Calculated properties

| formula | space group | system | theory | remark | average electron effective mass [m0] |
|---|---|---|---|---|---|
| Ga3AlO6 | Cm | +1.2% uniaxial strain along [100] | PBE | - | 0.28 |
| ordered CdSe0.25Te0.75 | Cm | - | r2SCAN | - | 0.09 |
| Pb2ZrSnO6 | I4/m | at 16 GPa | PBEsol | - | 0.29 |
| Cd2MgO4Zn | Pm | -1.6% biaxial strain in the (100) plane | PBEsol | - | 0.13 |
| AlB3N3P | Cm | - | PBE+D3(BJ) | - | 0.59 |
| Au4BrN | P-43m | - | PBEsol | - | 0.48 |
| O4TaY | P-4m2 | - | PBE | doubtful | 0.70 |
| ordered WSe1.25Te0.75 | P3m1 | -2.4% biaxial strain in the (0001) plane | PBE+D3(BJ) | - | 0.42 |
| Ge2S3Se5Sn2 | - | ultrathin sheet, -1.2% biaxial strain in its plane | PBEsol | doubtful: the gap is so narrow that the bands may be inverted | 0.36 |
| BrI2Rb3 | P-3m1 | - | WC | - | 0.34 |
| Ba3GeO4 | Pm-3m | - | PBEsol | - | 0.33 |
| ordered Cd0.25Zn0.75O | Amm2 | -0.5% biaxial strain in the (001) plane | vdW-DF2 | - | 0.09 |
| LaTa3O9 | C2/m | +2% uniaxial strain along [010], other dimensions held | rev-vdW-DF2 | doubtful | 0.48 |
| CaO6SnSrTi | I-4 | -1.5% biaxial strain in the (100) plane | PBEsol | doubtful | 0.73 |
| ordered Sn0.25Si0.75O2 | C2 | -1.2% biaxial strain in the (001) plane | PBEsol | - | 0.73 |
| Au2O4Sr | I41/a | - | PBEsol | - | 2.28 |